DFT results

The reaction Ru(chd)(CO)2* + H2 → Ru(chd)(CO)2(H2) (which leaves the surface) on hydroxylated monoclinic ZrO2(-111), with 4.5 bridging OH per nm², carrying the product of Ru(chd)(CO)3 → Ru(chd)(CO)2* + CO (1.33 nm² periodic slab model) was studied in r2SCAN+rVV10, where its d_TS(Ru–H) of the bond formed in the reaction equals 2.42 angstrom, its d_TS(Ru–O) of the bond cleaved in the reaction equals 2.90 angstrom, its minimum possible magnitude of the transition state's imaginary frequency equals 171 cm-1 and its zero-point correction to the activation energy measured from the separated reactants equals 0.06 eV. The reaction Ru(CO)3(dmbd·H)* + H2 → Ru(CO)2(dmbd·H)(H2)* + CO on TiN(111), with a full layer of O in the places of the next N, and H on one O in three, carrying the product of O-H* + Ru(dmbd)(CO)3 → O-Ru(CO)3(dmbd·H)* (0.93 nm² periodic slab model) was studied in r2SCAN+rVV10, where its d_TS(Ru–H) of the bond formed in the reaction equals 2.00 angstrom, its d_TS(Ru–C) of the bond cleaved in the reaction equals 2.90 angstrom, its minimum possible magnitude of the transition state's imaginary frequency equals 97 cm-1 and its zero-point correction to the activation energy measured from the separated reactants equals 0.14 eV. Within r2SCAN+rVV10, the reaction Ru(chd)(CO)2* + H2 → Ru(chd)(CO)2(H2) (which leaves the surface) on amorphous HfO2 with 6.7 OH per nm² on which Ru(chd)(CO)3 has adsorbed as Ru(chd)(CO)2* with release of CO (1.19 nm² periodic slab model) (remark: one patch of a glass that a learned potential made) is found to have a d_TS(Ru–H) of the bond formed in the reaction of 2.33 angstrom, a d_TS(Ru–O) of the bond cleaved in the reaction of 3.21 angstrom, a minimum possible magnitude of the transition state's imaginary frequency of 199 cm-1 and a zero-point correction to the activation energy measured from the separated reactants of 0.06 eV. The reaction Ru(chd)(CO)2* + H2 → Ru(chd)(CO)2(H2) (which leaves the surface) on amorphous Al2O3 with 7.2 OH per nm² on which Ru(chd)(CO)3 has adsorbed as Ru(chd)(CO)2* with release of CO (1.11 nm² periodic slab model) was studied in r2SCAN+rVV10 (remark: one patch of a glass that a learned potential made; the saddle may be that of another motion; the slab has a lower form), where its d_TS(Ru–H) of the bond formed in the reaction equals 2.62 angstrom, its d_TS(Ru–O) of the bond cleaved in the reaction equals 3.16 angstrom, its minimum possible magnitude of the transition state's imaginary frequency equals 28 cm-1 and its zero-point correction to the activation energy measured from the separated reactants equals 0.06 eV.